First-principles data

polar o-ZrO₂ with 6.25% of the cations replaced by Si, (111) layer under equibiaxial strain of 0%, one Zr₃₀Si₂O₆₄ special quasi-random cell, domain-wall-free switching with interchange of spacer and polar sublayers by HSE06 on r2SCAN+rVV10 geometries (remark: not checked against measurements) → switching barrier E_b 15.2 meV per formula unit
wurtzite ZnO with Mg on 75% of the cation sites, stress-free, one quasi-random Mg36Zn12O48 cell, lowest unconstrained path found for polarization reversal in 48 formula units by r2SCAN meta-GGA (remark: not checked against measurements; the path passes a structure below both polar states; its saddle is one of uniform reversal) → switching barrier E_b 15.7 meV per formula unit
polar orthorhombic HfO₂ (space group Pca2_1) with compensating V_O on 3.12% of O sites and Al on 12.5% of cation sites, the dopants filling adjacent cation planes normal to the b axis in turn, stress-free Hf₂₈Al₄O₆₂ supercell, uniform ferroelectric switching through the tetragonal phase by DFT (PBEsol) (remark: not checked against measurements; the tetragonal structure is distorted) → switching barrier E_b 71.6 meV per formula unit, end-point energy difference of the switching path (final minus initial) at fixed dopant arrangement 47.2 meV per formula unit, P_s along c (ΔP/2) 42.5 μC cm⁻²
ZrO₂ in the polar orthorhombic Pca2_1 structure with Al replacing 6.25% of the cations and O vacancies on 1.56% (compensating) and 1.56% (uncompensated) of the O sites, stress-free, one Zr₃₀Al₂O₆₂ SQS, homogeneous ferroelectric reversal, oxygen shifting across the cation planes via the Pbcm phase by r2SCAN meta-GGA (remark: not checked against measurements) → switching barrier E_b 139.6 meV per formula unit, end-point energy difference of the switching path (final minus initial) at fixed dopant arrangement 32.9 meV per formula unit, P_s along c (ΔP/2) 73.6 μC cm⁻²
w-GaN with Be at 6.25% of the metal sites and charge-balancing vacancies at 2.08% of the N sites, stress-free, single Ga₄₅Be₃N₄₇ special quasirandom structure, lowest-barrier path found without constraints for polarization reversal in 48 formula units by r2SCAN+rVV10 (remark: not checked against measurements) → switching barrier E_b 112.4 meV per formula unit
Nd-substituted polar orthorhombic Hf₀.₅Zr₀.₅O₂ with Nd on 12.5% of cation sites and 3.12% of the O sites vacant to compensate it, stress-free, single Hf₁₄Zr₁₄Nd₄O₆₂ special quasirandom structure, lowest-barrier path found without constraints for polarization reversal in 32 formula units by DFT (PBEsol) (remark: not checked against measurements) → switching barrier E_b 57.8 meV per formula unit
polar o-Hf₀.₅Zr₀.₅O₂ with 6.25% of the cations replaced by Ge, (111) layer under equibiaxial strain of 0%, one Hf₁₅Zr₁₅Ge₂O₆₄ special quasi-random cell, domain-wall-free switching with interchange of spacer and polar sublayers by r2SCAN+rVV10 (remark: not checked against measurements; another path to the same state is lower) → switching barrier E_b 51.2 meV per formula unit
magnesium-doped wurtzite ZnO (50% of cation sites), (0001) film, in-plane biaxial strain -3%, a single quasi-random Zn₂₄Mg₂₄O₄₈ configuration, best (lowest) unconstrained path found for reversing P in 48 f.u. by DFT-LDA (remark: not checked against measurements) → switching barrier E_b 67.4 meV per formula unit